bare Cu(111), Zn atom (in ClZn; bonded to Cl, and to 3 Cu of the surface) of reacted ZnCl2 (split into ClZn (on Cu) and Cl (on Cu)), coverage 1.14 per nm²
functional: RPBE ΔSCF on r²SCAN+rVV10 geometries
remark: not checked against measurements; other products may be lower
Zn 2p3/2 chemical shift from zinc bonded to 2 Cl in the free ZnCl2 molecule, vacuum-referenced by adding the adsorbate-free surface's work function: -4.50 eV

a-In–Ga–Zn–O with cation ratio In:Ga:Zn = 2:2:1, O atom (bonded to 3 Ga; 3.92 Å from the defect) at interstitial H (charge +1; as a hydroxyl; nearest metals Ga at 2.3 Å, Zn at 2.5 Å, Zn at 2.9 Å, In at 3.0 Å and In at 3.1 Å)
functional: r2SCAN
remark: not checked against measurements; a learned potential made the glass; without the cell's charged background, about 0.2 eV higher per unit of positive charge; with the core hole its sign may differ
initial-state O 1s binding energy relative to the average for oxygen in the defect-free film: -0.02 eV
initial-state contribution to the O 1s binding energy shift, referenced to the same atom with no defect present: 0.24 eV